Simulation summary

With PBEsol, we obtain for TaPd7 in Fm-3m a mean atomic volume of 14.8 Å³ per atom. With r²SCAN+rVV10, we obtain for RbCs3Se2 in #115 a formation enthalpy of -1.29 eV atom⁻¹. Calculations on V5Ba5O14 in #164 (at 8 GPa) with PET-OMat-S (machine-learned potential) yield a mean atomic volume of 14.1 Å³ per atom. With LDA, we obtain for PbTiSe in #129 a formation enthalpy of -0.34 eV atom⁻¹. Calculations on Ba2NiP2 in I4/mmm (at 1 GPa) with r2SCAN yield a lattice parameter a of 4.594 Å, a lattice constant c of 14.71 Å, a mass per unit volume of 4.229 g cm⁻³, a mean distance to the closest neighbouring atom of 2.543 Å, a smallest first-neighbour distance of phosphorus of 2.100 Å and a distance from P to its farthest first-shell neighbor of 2.100 Å. Calculations on BiLaBa2O6 in #12 with r2SCAN yield a formation enthalpy of -2.65 eV atom⁻¹. With PET-OMat-S (machine-learned potential), we obtain for FeSbO4 in I41md (-2.4% biaxial strain in the (001) plane) a mean atomic volume of 11.1 Å³ per atom. Calculations on 1T-vanadium ditelluride (spins alternating (10-10) planes) with MS-PBEl yield a DOS within ~0.4 eV of E_F of 0.579 states/eV per atom and a maximum atom-resolved spin moment of 1.505 μB.